Within HISS, a regular Ge-Ge bond with an added H atom near the GeO₂/Ge(001) interface (distance from interface 1 into the Ge: 1.1 Å) (remark: one site in one model; a metastable level in HSE06; the passivant doesn't stay bonded at the defect; the defect moves or rebonds away from this site; includes a wider rearrangement of the stack; the same calculation in HSE06 missed its lab check) is found to have a (+1/0) charge transition level above the Ge VBM of 0.57 eV and a (0/-1) charge transition level above the Ge VBM of 0.26 eV. Within HISS, H interstitial near the Al₂O₃–Ge(001) interface (0.5 Å into the amorphous Al2O3 from interface 2, the lower (001) face of Ge against Al2O3, bonded to 1 O at charge +1, bonded to 1 O at charge -1) (remark: one site in one model; one charge is only metastable; the H stays a proton, with its electrons on the stack's own atoms; not converged with the cell's size; the same calculation in HSE06 missed its lab check) is found to have a (0/-1) charge transition level above the Ge VBM of -0.27 eV.